Computed values

[hybrid DFT (HSE06)] HfN8Nb2Ti5 (I4/mmm, #139), neutral nitrogen self-interstitial, pure-element reservoirs, 32-atom supercell (remark: doubtful: it includes the strain energy of another functional's geometry): formation energy = 3.32 eV
[PET-MAD-S 1.6 (machine-learned potential)] Ge3SeTe2 (P3m1, #156): lowest optical phonon at the zone centre (negative if imaginary) = 50.63 cm⁻¹
[DFT (PBEsol)] CoPd (P-6m2, #187): volume = 12.7 Å³/atom
[hybrid DFT (HSE06)] Al2Ni (100) surface (I4/mmm, #139), thickness t = 8.0 Å: work function = 4.67 eV
[v2-sregTM] HfGe2 (P6222): computed band gap = 0.00 eV [experimental value: HfGe2 (Cmcm): band gap 0 eV (a metal, no gap)]
[DFT (r2SCAN)] HgPb2Sr4 (R-3m, #166), potassium substituting for strontium (7-fold site), 1-in-16 replacement: lattice constant a = 5.726 Å, lattice constant c = 28.04 Å, mean distance from the doped site to its 7 nearest neighbours = 3.578 Å, change in volume per atom = 0.513 %
[r2SCAN+SOC] Pt2Ru (I4/mmm, #139), neutral vacancy on the ruthenium sublattice, 27 atoms/cell: density of states within about 0.4 eV of the Fermi level = 1.151 states/eV per atom
[hybrid DFT (HSE06)] As4In7P3 (Imm2, #44), neutral arsenic self-interstitial, pure-element reservoirs, 28-atom supercell (remark: doubtful: it includes the strain energy of another functional's geometry): formation energy = 3.04 eV
[r2SCAN+D3(BJ)] BY (100) surface (Cmcm, #63), thickness t = 7.0 Å: surface energy = 1.91 J/m2
[hybrid DFT (HSE06)] NaSrLaBr6 (P3): lattice constant a = 8.082 Å, lattice constant c = 4.695 Å
[DFT (PBEsol)] Ge2IrPd (100) surface (Pmn21, #31), thickness t = 10.9 Å: surface energy = 1.73 J/m2
[rMS-RPBEl] CrIr2Pd (R-3m, #166): density of states within about 0.2 eV of the Fermi level = 0.852 states/eV per atom, mean Fermi velocity = 4.953 10⁵ m/s
[MS0] Ga2PdRu (Fm-3m, #225), neutral gallium antisite on the ruthenium site, 32 atoms/cell: density of states within about 0.4 eV of the Fermi level = 0.423 states/eV per atom
[mBEEF] CaCuSb (P63/mmc), Sr substituting for Ca, 1 in 8 (remark: doubtful: it includes the strain energy of another functional's geometry): substitution energy = -0.07 eV
[r2SCAN+D3(BJ)] HSe2V (R3m, #160): electron effective mass = 0.84 m_e
[AM05] Ba2CaTe4Y (P2/m, #10), neutral vacancy on the tellurium sublattice (next to 3 Ba, 2 Ca and 1 Y), 32 atoms/cell: density of states within about 0.4 eV of the Fermi level = 0.381 states/eV per atom